Calculated properties

[ωB97X-D3(BJ)] gaseous MoF3Cl2⁺, singlet, cation of: dichlorotrifluoromolybdenum: smallest angle subtended at molybdenum by two bonded fluorine atoms = 85 degrees, maximum bond angle θ(F-Mo-F) = 170 degrees